crystal; space group; system; theory; remark; result
Ba3Cu2O6; I4/mmm, tetragonal; (101) surface, t_film = 7.7 Å; MACE-MPA-0 (machine-learned potential); -; γ_surf 0.67 J/m^2
WTi3C4; I4/mmm; (100) surface, 8.6 Å film; r²SCAN+SOC; -; N(E) within ~0.2 eV of EF 0.232 states/eV per atom
AsGaIn5P5; Cm, monoclinic; Se replacing P (site 5 of 5), 1/15 substitution; GGA-PBEsol; doubtful; substitutional energy -0.04 eV
K4O5Rh; I4, tetragonal; neutral O vacancy (site 1 of 2), 30-atom supercell, referenced to the pure elements; GGA-PBEsol; -; energy of formation 0.95 eV
AlCo2Cu2; I4/mmm, tetragonal; -; SevenNet-l3i5 (machine-learned potential); doubtful: it relaxed to a cell whose proportions differ from the given one's by over 8%; "single-crystal elastic constant C44 116.7 GPa; Voigt-Reuss-Hill Poisson ratio ν_VRH 0.325; longitudinal sound velocity vl (polycrystalline) 5.724 km s⁻¹; speed of sound (shear waves, polycrystal) 2.918 km s⁻¹; θD from the mean sound velocity 429.4 K"
CsCuF3; I4/mcm; -; BEEF-vdW; doubtful: it includes the strain energy of another functional's geometry; ΔEf -2.15 eV atom⁻¹
CaNi2P4; Fddd; (100) surface, 6.4 Å film; HSE; -; vacuum work function 4.36 eV
Ag2GeS4Zn; Pmn2_1, orthorhombic; (110) surface, t_film = 10.2 Å; PET-OMAD-S (machine-learned potential); -; γ_surf 0.22 J/m^2
WZnAl2; I-4m2; neutral Zn-on-W antisite, 36-atom cell; r²SCAN; -; "mean radial displacement of the defect's first coordination shell (positive outward) 0.014 angstrom; largest atomic shift in the host crystal 0.057 angstrom"
Ir4LaMo11; P1, triclinic; middle pair; HSE12s; doubtful: it includes the strain energy of another functional's geometry; pair binding energy (negative = bound) -1.813 eV
pyrochlore-type La2O7Zr2; -; Sn replacing Zr, 1/8 substitution; LDA; doubtful: it includes the strain energy of another functional's geometry; substitutional energy 5.65 eV
MgPb4S5; C2/m, monoclinic; Al replacing Pb (site 1 of 2), 1/12 substitution; LDA; doubtful: it includes the strain energy of another functional's geometry; substitutional energy -0.23 eV
AgBO2; I-42d, tetragonal; -; GGA-PBEsol; doubtful; hole effective mass (harmonic mean over directions) 2.328 m0
F5Fr4Tl; I4, tetragonal; -; HSE; -; "calculated widest band gap in the vicinity of the Fermi level 5.709 eV; calculated gap between the highest occupied and lowest unoccupied levels 5.709 eV"
Fe6Ni2PdPt; P4mm, tetragonal; (110) surface, t_film = 3.7 Å; GGA-PBEsol; -; vacuum work function 4.83 eV
Al2GaMn; I4/mmm, tetragonal; (100) surface, t_film = 3.7 Å; SOGGA; -; vacuum work function 4.00 eV